Calculated properties

SnSi5 (space group P3m1), +1.5% biaxial strain in the (0001) plane by WC (remark: doubtful: the gap is so narrow that the bands may be crossed or inverted) => theoretical band-gap energy 0.1 eV